## CdZn4S5 (R3m), +2.25% uniaxial strain along [0001], other dimensions held
PBEsol results
average nearest-neighbor distance ⟨d_NN⟩: 2.361 Å
shortest Cd–X distance (X in the first shell): 2.485 Å
maximum first-shell Cd–neighbour separation r_max: 2.542 Å

## hexagonal AgLiSO4 (No. 173), fixed KLiSO4 cell
PBE results
average nearest-neighbor distance ⟨d_NN⟩: 1.691 Å
average nearest-neighbor distance at the 9-coordinate Ag site: 2.919 Å

## cubic CsPbBr3 (Pm-3m), +1.8% shear strain between [110] and [001]
PBEsol results
average nearest-neighbor distance ⟨d_NN⟩: 3.171 Å
shortest Pb–X distance (X in the first shell): 2.933 Å
maximum first-shell Pb–neighbour separation r_max: 2.933 Å

## Ruddlesden-Popper Ba2SnO4 (I4/mmm), -3.6% biaxial strain in the (001) plane, other dimensions held
PBE results
average nearest-neighbor distance ⟨d_NN⟩: 2.218 Å
shortest Sn–X distance (X in the first shell): 2.029 Å
maximum first-shell Sn–neighbour separation r_max: 2.098 Å